| formula | case | functional | remark | result |
|---|---|---|---|---|
| 2H-MoSe$_2$ (P63/mmc) doped on the Se site to Br/(Br + Se) = 6.25% (2.0×10²¹ cm⁻³) | layered bulk, periodic dopants (q = 0), undoped r2SCAN+rVV10 cell, w/o SOC | HSE06 on r2SCAN+rVV10 geometries | not checked against measurements; unreliable, as the coarse k-mesh may polarize the carriers falsely; its carriers are neither clearly free nor bound | spin splitting of the valence band edge (minority minus majority) 0.128 eV |
| tantalum-doped R3m InGaZnO$_4$ with a dopant concentration of 1.4×10²¹ cm⁻³ (11.1% of the zinc sites) | host crystal with unmixed Ga and Zn layers at its undoped r2SCAN lattice constants, regularly spaced neutral dopants on sites with mirror symmetry only, without spin-orbit effects | HSE06 on r2SCAN geometries | not checked against measurements; another form is close in energy, and other methods may prefer it; unreliable, as the coarse k-mesh may polarize the carriers falsely | spin splitting of the valence band edge (minority minus majority) 0.003 eV; spin splitting of the conduction band edge (minority minus majority) 0.030 eV |
| rhenium-doped R3m InGaZnO$_4$ with a dopant concentration of 1.4×10²¹ cm⁻³ (11.1% of the indium sites) | crystalline, separate Ga and Zn layers, periodic dopants (q = 0), undoped r2SCAN cell, w/o SOC | HSE06 on r2SCAN geometries | not checked against measurements; unreliable, as the coarse k-mesh may polarize the carriers falsely | spin splitting of the valence band edge (minority minus majority) 0.009 eV; spin splitting of the conduction band edge (minority minus majority) 0.008 eV |
| ZnO (P63mc) at a doping level of 1.2×10²¹ cm⁻³ (2.78% substitution of Zn by Ti) | neutral dopants on a regular lattice, r2SCAN cell of the dopant-free crystal, SOC off | HSE06 on r2SCAN geometries | not checked against measurements; unreliable, as the coarse k-mesh may polarize the carriers falsely | spin splitting of the valence band edge (minority minus majority) 0.014 eV; spin splitting of the conduction band edge (minority minus majority) 0.099 eV |